Calculated properties

gaseous Hf(NMe2)4, name: tetrakis(dimethylamido)hafnium (TDMAH) / binary-encounter-Bethe (BEB) theory on Hartree-Fock orbitals with an ωB97M-V threshold (remark: not checked against measurements; Hartree-Fock's electronic state may differ from DFT's) / Maxwellian electron-impact ionization rate coefficient at Te = 2 eV: 1.5e-15 m³/s / Maxwellian electron-impact ionization rate coefficient at Te = 3 eV: 9.2e-15 m³/s / Maxwellian electron-impact ionization rate coefficient at Te = 5 eV: 5.1e-14 m³/s / Maxwellian electron-impact ionization rate coefficient at Te = 10 eV: 2.5e-13 m³/s
gaseous AlFI, name: fluoroiodoaluminium / binary-encounter-Bethe (BEB) theory on Hartree-Fock orbitals with an ωB97M-V threshold (remark: not checked against measurements) / Maxwellian electron-impact ionization rate coefficient at Te = 2 eV: 4.9e-16 m³/s / Maxwellian electron-impact ionization rate coefficient at Te = 3 eV: 3.3e-15 m³/s / Maxwellian electron-impact ionization rate coefficient at Te = 5 eV: 1.8e-14 m³/s / Maxwellian electron-impact ionization rate coefficient at Te = 10 eV: 7.7e-14 m³/s
gaseous In(EtCp)Me2, name: (ethylcyclopentadienyl)dimethylindium / binary-encounter-Bethe (BEB) theory on Hartree-Fock orbitals with an ωB97M-V threshold (remark: not checked against measurements) / Maxwellian electron-impact ionization rate coefficient at Te = 2 eV: 1.2e-15 m³/s / Maxwellian electron-impact ionization rate coefficient at Te = 3 eV: 7.4e-15 m³/s / Maxwellian electron-impact ionization rate coefficient at Te = 5 eV: 4e-14 m³/s / Maxwellian electron-impact ionization rate coefficient at Te = 10 eV: 1.9e-13 m³/s
gaseous SiCpH3, name: (cyclopentadienyl)silane / binary-encounter-Bethe (BEB) theory on Hartree-Fock orbitals with an ωB97M-V threshold (remark: not checked against measurements) / Maxwellian electron-impact ionization rate coefficient at Te = 2 eV: 5.2e-16 m³/s / Maxwellian electron-impact ionization rate coefficient at Te = 3 eV: 3.6e-15 m³/s / Maxwellian electron-impact ionization rate coefficient at Te = 5 eV: 2.2e-14 m³/s / Maxwellian electron-impact ionization rate coefficient at Te = 10 eV: 1.1e-13 m³/s